We ran HSE06 on r2SCAN geometries on an In atom (bonded to 5 O at 2.02 to 2.22 Å) in amorphous In-Ga-O with In:Ga = 2:1 (quenched structure 7, no defects) (remark: such values missed their lab check, which had only other elements; a learned potential made the glass) and found that its C_Q (e²qQ/h) of ¹¹⁵In is 337 MHz.